wurtzite AlN alloyed with Zn and Si at 8.33% and 8.33% of the cation sites, respectively, (0001) film, equibiaxial strain -2%, one SQS realization, cell contents Al₄₀Zn₄Si₄N₄₈; r2SCAN+rVV10; volume per cation site: 20.16 Å³; c/a ratio: 1.659; mean internal parameter u: 0.3752; mean in-plane stress (positive if tensile): -10.3 GPa
wurtzite AlN alloyed with Ca and V at 16.7% and 8.33% of the cation sites, respectively, stress-free, single Al₃₆Ca₈V₄N₄₈ special quasirandom structure, lowest-barrier path found without constraints for polarization reversal in 48 formula units; r2SCAN+rVV10; volume per cation site (at the transition state): 23.18 Å³; c/a ratio (at the transition state): 1.583; theoretical band gap (at the transition state): 0.80 eV
polar orthorhombic (Pca21) HfO₂, (111)-oriented film under +3% epitaxial (biaxial) strain, coherent switching by the shift-across (SA) path through Pbcm; r2SCAN+rVV10; volume per cation site (at the transition state): 33.61 Å³; theoretical band gap (at the transition state): 4.74 eV
HfO₂ in the antipolar Pbca structure, dual-substituted on the cation sublattice with 12.5% La and 12.5% Nb, no applied stress, one SQS realization with cell contents Hf₂₄La₄Nb₄O₆₄; r2SCAN+rVV10; volume per cation site: 34.10 Å³
Sc-doped monoclinic Hf₀.₅Zr₀.₅O₂ (P21/c) with Sc on 6.25% of cation sites and charge-compensating vacancies on 1.56% of O sites, in-plane lattice fixed to the polar phase's (111) plane at +3% biaxial strain, most stable orientation of this phase, one Hf₁₅Zr₁₅Sc₂O₆₃ special quasirandom structure; r2SCAN+rVV10; volume per cation site: 33.98 Å³; mean in-plane stress (positive if tensile): 0.4 GPa
Al-doped monoclinic ZrO₂ (P21/c) with Al on 6.25% of cation sites and charge-compensating vacancies on 1.56% of O sites, in-plane lattice fixed to the polar phase's (001) plane at +1% biaxial strain, most stable orientation of this phase, one Zr₃₀Al₂O₆₃ special quasirandom structure; r2SCAN+rVV10; volume per cation site: 34.52 Å³; mean in-plane stress (positive if tensile): -3.2 GPa
wurtzite AlN containing 8.33 at.% gadolinium relative to total cations, biaxially strained (+3%) (0001) film, single Al₄₄Gd₄N₄₈ SQS, coherent polarization reversal through the layered hexagonal phase; r2SCAN+rVV10 (remark: 4f levels left out); volume per cation site (at the transition state): 20.25 Å³; c/a ratio (at the transition state): 1.345; theoretical band gap (at the transition state): 2.91 eV
Pca2₁ Hf₀.₅Zr₀.₅O₂ with 3.12% Sr on cation sites, compensated by vacancies on 1.56% of O sites, (001) film, equibiaxial strain 0%, one SQS realization, cell contents Zr₁₆Hf₁₅SrO₆₃; r2SCAN+rVV10; volume per cation site: 33.77 Å³; mean polar displacement of the anions from their fluorite sites: 0.281 Å; mean in-plane stress (positive if tensile): 0.1 GPa
Ce-doped t-ZrO₂ (P42/nmc, 6.25% Ce on cation sites), in-plane lattice fixed to the polar phase's (111) plane at -3% biaxial strain, most stable orientation of this phase, one Zr₃₀Ce₂O₆₄ special quasirandom structure; r2SCAN+rVV10 (remark: the tetragonal cell is distorted, and is tetragonal only on average); volume per cation site: 34.87 Å³; mean in-plane stress (positive if tensile): 0.1 GPa
polar orthorhombic (Pca21) ZrO2 with Sn on 25% of the cation sites, stress-free, one quasi-random Zr24Sn8O64 cell, uniform polarization reversal through the tetragonal structure; r2SCAN+rVV10; volume per cation site (at the transition state): 34.15 Å³; theoretical band gap (at the transition state): 4.05 eV
Sn-doped t-Hf₀.₅Zr₀.₅O₂ (P42/nmc, 18.8% Sn on cation sites), no applied stress, one SQS realization with cell contents Hf₁₃Zr₁₃Sn₆O₆₄; r2SCAN+rVV10; volume per cation site: 33.84 Å³
polar orthorhombic ZrO₂ containing Si on 6.25% of cation sites and uncompensated V_O on 1.56% of O sites, cell relaxed to zero stress, single Zr₃₀Si₂O₆₃ SQS, all units switched together through Pbcm, oxygen penetrating the cation planes; r2SCAN+rVV10; volume per cation site (at the transition state): 32.92 Å³; theoretical band gap (at the transition state): 1.31 eV
HfO₂ in the orthorhombic Pbcn structure with 6.25% Gd on the cation sublattice and 1.56% charge-compensating vacancies on the O sublattice, no applied stress, one SQS realization with cell contents Hf₃₀Gd₂O₆₃; r2SCAN+rVV10; volume per cation site: 36.36 Å³
planar-constrained hexagonal h-AlN with 50% of the cations replaced by In, no applied stress, one SQS realization with cell contents Al₂₄In₂₄N₄₈; r2SCAN+rVV10; volume per cation site: 24.47 Å³; c/a ratio: 1.317
Hf₀.₅Zr₀.₅O₂ in the antipolar Pbca structure, dual-substituted on the cation sublattice with 3.12% Al and 3.12% Ta, no applied stress, one SQS realization with cell contents Hf₁₅Zr₁₅AlTaO₆₄; r2SCAN+rVV10; volume per cation site: 32.96 Å³
non-polar orthorhombic HfO₂ (space group Pbcn) doped with 6.25 cat.% Ti, in-plane lattice fixed to the polar phase's (001) plane at -3% biaxial strain, most stable orientation of this phase, one Hf₃₀Ti₂O₆₄ special quasirandom structure; r2SCAN+rVV10; volume per cation site: 35.43 Å³; mean in-plane stress (positive if tensile): -5.7 GPa